DFT results

According to r²SCAN+U, a random alloy of Bi2Fe2Al2O9 (Pbam) has a net spin magnetic moment per atom of 0.00 μB/atom.
At the r²SCAN+rVV10 level, a randomly mixed alloy of Mg₀.₇₅Mn₀.₂₅Se (P6₃mc, #186) shows a net spin magnetic moment per atom of 0.00 μB/atom.
According to r²SCAN+U, a randomly mixed alloy of MnCaSiO₄ (Pnma, #62) has a net spin magnetic moment per atom of 0.00 μB/atom.
At the DFT (r2SCAN) level, a randomly mixed alloy of Gd₀.₇₅Y₀.₂₅NbO₄ (C2/c, #15) shows a net spin magnetic moment per atom of 0.00 μB/atom.
At the r²SCAN+U level, a randomly mixed alloy of (Fe₀.₂₅Cr₀.₇₅)₂O₃ (R-3c, #167) shows a net spin magnetic moment per atom of 0.00 μB/atom.
According to DFT (r2SCAN), a randomly mixed alloy of Gd₀.₈₇₅Y₀.₁₂₅VO₄ (I4₁/amd, #141) has a net spin magnetic moment per atom of 0.00 μB/atom.
At the r²SCAN+U level, a random alloy of Ni0.25Mn0.75O (Fm-3m) shows a net spin magnetic moment per atom of 0.00 μB/atom.
According to r²SCAN+U, a randomly mixed alloy of Ca(Cr₀.₂₅Al₀.₇₅)₂O₄ (Pnma, #62) has a net spin magnetic moment per atom of 0.00 μB/atom.